With PBEsol+D3(BJ), we obtain for ordered Ba0.5Sr0.5Au5 (P6/mmm) (-0.8% uniaxial strain along [0001]) (remark: doubtful: it includes the strain energy of another functional's geometry) an energy relative to the unstrained structure of -0.061 meV/atom.